r2SCAN+D3(BJ) run on SiSe2 (space group I4/mcm) finished: hole mass (harmonic mean over directions) = 1.488 m_e
SCAN run on Bi2Ca2SrBaO (space group I4mm), in the BaSrCa2Sb2O lattice finished: hole mass (harmonic mean over directions) = 0.197 m_e
r2SCAN+D3(BJ) run on C8H8N2O2 (space group C2/c), 4.5 GPa (remark: doubtful) finished: hole mass (harmonic mean over directions) = 2.267 m_e
GLLB-SC run on C6H16Al2Cl4N2 (space group P-1), 1 GPa finished: hole mass (harmonic mean over directions) = 3.063 m_e